Simulation summary

When substitutional Sb on the Te site (next to 2 Cd, 1 Mg and 1 Zn) in monoclinic ordered Mg0.5Cd0.25Zn0.25Te in Cm, no. 8 (1-in-16 replacement) is calculated with DD-RSH-CAM (remark: doubtful), the net spin magnetization integrated over the cell is 0.500 μ_B and the largest single-site spin moment (m_max) is 0.213 μ_B.
We ran r²SCAN on substitutional Co on the Mg site in normal spinel MgAl2O4 (1-in-8 replacement) and found that its net spin magnetization integrated over the cell is 3 μ_B and its largest single-site spin moment (m_max) is 2.519 μ_B.